{"formula": "amorphous HfO2 surface bearing 6.7 OH groups per nm²", "case": "reaction C4H4N* + H* → pyrrole at a full inhibitor layer of pyrrole (bound by pyrrole + OH* → C4H4N* + H2O; 3.3 per nm²), lateral cell area: 1.19 nm²", "xc": "transition-state theory on r2SCAN+rVV10", "remark": "this method missed its lab check on layers' densities and losses; one patch of a glass that a learned potential made", "log10[k_des(product) (s⁻¹)] at 250 °C": 10.3}
{"formula": "amorphous SiO2 surface bearing 4.1 OH groups per nm²", "case": "reaction O-H* + HfCp2Me2 → O-Hf(C5H5)2Me* + CH4 (HfCp2Me2 = bis(cyclopentadienyl)dimethylhafnium) at a full inhibitor layer of trimethoxy(propyl)silane (bound by Si(nPr)(OMe)3 + H* → SiC5H13O2* + CH4O; 2.8 per nm²), less one molecule per cell,, 1.45 nm² surface unit cell, gas-phase pressure of 10 Pa", "xc": "transition-state theory on r2SCAN+rVV10", "remark": "not checked against measurements; one patch of a glass that a learned potential made; the slab has a lower form; with estimated vibrations", "log10[k_des(product) (s⁻¹)] at 250 °C": 10.4, "log10 of the reactive uptake coefficient at 250 °C": -8.3}
{"formula": "amorphous Si3N4 surface with 4.3 NH2 nm⁻² and 4.3 NH nm⁻²", "case": "reaction N-H* + Si2H6 → N-SiH2(SiH3)* + H2, 1.16 nm² surface unit cell, gas-phase pressure of 10 Pa", "xc": "transition-state theory on ωB97M-V//r2SCAN+rVV10", "remark": "not checked against measurements; its edge-sharing tetrahedra may be unusually reactive; one patch of a glass that a learned potential made; the slab has a lower form", "log10[k_des(product) (s⁻¹)] at 250 °C": 12.8}